Calculated properties

Task: estimate the r2SCAN+rVV10 result for K3NaIn2Br6 (space group C2/m).
Answer: occupied Br 4p band center relative to the valence band maximum -2.18 eV

Task: estimate the r2SCAN meta-GGA result for rhombohedral Ag2Pt3 (space group R-3m).
Answer: interband ε2 at 3 eV 11 and interband ε2 at 5 eV 5.2

Q: What does r2SCAN meta-GGA give for monoclinic RhAuSr2O6 (space group C2/m)?
A: The B/G is 3.59, the longitudinal speed of sound is 4.82 km/s, the transverse acoustic velocity is 2.17 km/s, the mean sound speed is 2.45 km/s, the Debye temperature (ΘD) is 304 K and the minimal lattice thermal conductivity (k_min) is 0.89 W m-1 K-1.

Q: What does r2SCAN meta-GGA give for orthorhombic Ni2ZrSc (space group Amm2)?
A: The Zr quadrupolar coupling constant CQ (absolute value) is 8.90 MHz and the frequency of the uppermost Zr NQR line is 2.67 MHz.

Q: What does r2SCAN+rVV10 give for the 237Np Mössbauer spectrum of Na4CeNp3Te8 (space group R-3m)?
A: The neptunium isomer shift referenced to NpAl2 is 24 mm/s.

Q: What does r2SCAN+U give for ScTaVO6 (space group P42nm)?
A: The first-neighbor distance r(V–O) is 1.91 Å, the first-neighbor distance r(Ta–O) is 1.97 Å and the first-neighbor distance r(Sc–O) is 2.06 Å.

Task: estimate the r2SCAN meta-GGA result for cubic AlRuCoV (space group F-43m).
Answer: formation energy -0.53 eV/atom

Task: estimate the r2SCAN+rVV10 shifted to the HSE06 gap result for MgGaAlTe3Se (space group P1).
Answer: calculated blueshift of the absorption onset from the bandgap 0.28 eV, photon energy at which the direct absorption coefficient reaches 10 μm⁻¹ 2.97 eV, α_direct at λ = 589 nm 0.00 per μm and limiting efficiency of a 0.5-micrometre-thick solar cell based on the direct absorption spectrum 8.5 %